Simulation summary

The (101) surface of ScMo2Al4 [I4/mmm] (16.5 Å film) was studied in LDA (remark: doubtful: it includes the strain energy of another functional's geometry), where its surface energy γ equals 2.0 J m⁻².

Within HSE06, O3 Sr1 Ti1 [R3m, rhombohedral] is found to have a single-crystal elastic constant C44 of 45.11 GPa, a polycrystalline Poisson's ratio ν (Hill average) of 0.301, a v_L (polycrystal) of 6.793 km/s, a v_t (polycrystal) of 3.625 km/s and a Debye temperature (elastic) of 528.5 K. Experiment gives O3 Sr1 Ti1 (Pm-3m) a Poisson's ratio of 0.24 and a Debye temperature of 490 K. Experiment gives O3 Sr1 Ti1 (perovskite, Pm-3m) a longitudinal speed of sound of 8.03 km/s (isotropic aggregate) and a transverse speed of sound of 4.77 km/s (isotropic aggregate value).

Br3 Cd1 H3 Se1 [P1, triclinic] was studied in DD-r²SCANH, where its calculated bandgap equals 4.7 eV.

Rh incorporated on the Ti sublattice (RhTi) in Sn1 Ti3 [Pm-3m, cubic] (1 in every 24 substituted) was studied in r2SCAN, where its average nearest-neighbor distance at the 12-coordinate dopant site equals 2.913 Å and its change in average atomic volume equals -0.953 %.